First-principles data

## (101)-oriented β-nickel monoaluminide surface, 12.2 Å thick film
DFT (LDA) results
average DOS within approximately ±0.2 eV of the Fermi level: 0.425 states/eV per atom